HSE06 hybrid DFT gives an O vacancy in amorphous In2O3 (180-atom sample no. 4, Fermi level at the conduction band minimum, against ½O2) (remark: a learned potential made the glass; not checked against measurements) a formation energy of the most favorable site in the +2 charge state of 0.87 eV.
r2SCAN meta-GGA predicts that F on N's site next to Sc on Ga's site in wurtzite GaN in P63mc (net spin 0 μB at charge +2 and 1 μB at charge +1) (remark: one charge is never the lowest (negative U); one vibration describes it poorly; such barriers missed their lab check, and real ones can be far lower) has a height of the crossing point above the initial-state minimum in the configuration coordinate diagram, hole capture at q = +1 of 0.14 eV.
HSE06 hybrid DFT predicts that indium on the arsenic site near the HfO2/indium-terminated InAs(001) interface (d = 8.2 Å from interface 1 on the InAs side, upper InAs (001) face with cation termination contacting HfO2, 4×In coordination) (remark: one site in one model) has a M_tot (spin) for charge state +1 of 1 μB, a nearest-neighbor distance of the In atom, to In, charge state +1 of 2.755 Å, an IAO-based partial atomic charge on In at total charge +1 of -0.02 e and a Hirshfeld spin population of the most spin-polarized atom, In, charge state +1 of 0.26 μB.
PBEsol ΔSCF on r2SCAN+rVV10 geometries predicts that a surface Hf atom (bonded to 6 O, and to C of the adsorbate; 0.9 Å below the adsorbate-free surface's top heavy atom; one of 2 alike) beside the adsorbed product of the step CCTBA → CO* + C11H10Co2O5* (CCTBA dissociates at its Co-C bond) on clean m-HfO2(-111) (adsorbed at a surface density of 0.76 × 10¹⁴ per cm²) (remark: its lab check passed, but had no case like this; the product may have lower forms; less sure, as electrons probably drifted into a level that the hole pulls down; less sure for a transition metal in a compound) has a ΔBE(Hf 4f7/2) vs. the substrate peak of -0.15 eV.
ωB97X-D3(BJ) predicts that the transition state of the gas-phase ligand exchange Pt(MeCp)(CH3)3 + Al(C2H5)3 → Pt(C2H5)(MeCp)(CH3)2 + Al(C2H5)2(CH3) (singlet path, step 2 of 2) has a r(Pt–C) of the scissile bond of 2.90 Å, a platinum-carbon bond order from Mayer analysis for the bond that the reaction breaks of 0.18, a r(Al–C) of the scissile bond of 2.42 Å, an aluminum-carbon bond order from Mayer analysis for the bond that the reaction breaks of 0.28, a r_Pt–C (bond formed during the reaction) of 2.13 Å and a Mayer bond order of the Pt–C bond formed in the reaction of 0.74.
DD-r2SCAN gives a pair made of substitutional Zn and the Si self-interstitial (Zn_Si–Si_i) in diamond cubic elemental silicon (M_tot = 0 μ_B at q = +2, M_tot = 1 μ_B at q = +1) (remark: it has rearranged away from the named sites) a total mass-weighted distortion ΔQ (+2/+1) of 0.28 amu^½ Å and a maximum displacement of any atom between the q = +2 and q = +1 geometries of 0.01 Å.
HSE06 hybrid DFT predicts that Zn-site Mo (Mo_Zn) in wurtzite zinc monoxide in P6_3mc (charge +3, spin 1/2, about Cs symmetry, nucleus: O with 1 Mo at 1.79 Å and 2 Zn at 2.13 to 2.14 Å, 1.79 Å from the atom with the most spin) has a ¹⁷O A-tensor eigenvalue of smallest magnitude of 0.37 MHz, an intermediate-magnitude principal value of the ¹⁷O hyperfine tensor of 2.92 MHz, a principal component of A(¹⁷O) with the largest absolute value of 7.65 MHz and a core-polarisation term of the isotropic ¹⁷O HFCC of -4.30 MHz.
HSE06 hybrid DFT gives a pair made of Si-site vanadium and interstitial H in 4H-carborundum in P6_3mc (4H polytype, Si(h) site, q = -1, S = 1/2, symmetry ~Cs) (remark: a mean over unlike nuclei or directions) a summed spin population Σρ(C) of -0.06 electrons, a summed spin population Σρ(H) of 0.02 electrons, a summed spin population Σρ(Si) of 0.06 electrons and a summed spin population Σρ(V) of 0.99 electrons.
LAK on r2SCAN geometries gives an O atom (bonded to 1 In and 3 Zn; 2.90 Å from the defect) at an O vacancy (charge 0; the missing O was bonded to 2 In and 1 Zn; nearest metals Zn at 1.2 Å, In at 1.9 Å, In at 2.1 Å, Zn at 3.2 Å and Zn at 3.4 Å) in In-Zn-O in the amorphous phase (In:Zn at. ratio 1:3) (remark: such values missed their lab check; a learned potential made the glass; the sign means little, as η is near 1) a ¹⁷O QCC (C_Q) of -1.07 MHz.
r2SCAN+rVV10 gives the reaction Si-O + NH3 → Si-NH2 + H-O of one molecule with one Si-O bond in non-crystalline La2Si2O7 (attack at Si 4-fold coordinated by O, leaving O linked to 1 Si and 2 La at 86° and 165° to the reacting bond, one 1.64 Å bond chosen for low product energy) (remark: this method missed its lab check on reaction energies; a learned potential made the glass; other bonds change too; the search is unsure in glasses with a metal) a reaction energy relative to the gas-phase molecule and the pristine glass (negative = exothermic) of -0.31 eV.
DFT (PBEsol) gives randomly placed interstitial O atoms in VSi2 in P6222 (12.2 per 100 lattice sites, begun with parallel moments) (remark: the interstitials may not be on their most stable site) an average local moment magnitude of 0.00 μB and a maximum magnitude of the on-site magnetic moment of 0.53 μB.
r2SCAN+rVV10 predicts that polar orthorhombic (Pca21) ZrO2 with Mg on 6.25% of the cation sites and Ta on 12.5% of the cation sites (fully relaxed, one Zr26Ta4Mg2O64 special quasirandom structure (SQS), single-domain, x_1 along the long axis and x_3 along P, with P referenced to fluorite) (remark: not checked against measurements) has an elastic stiffness constant C44 of 82 GPa, an elastic stiffness constant C55 of 81 GPa and an elastic stiffness constant C66 of 118 GPa.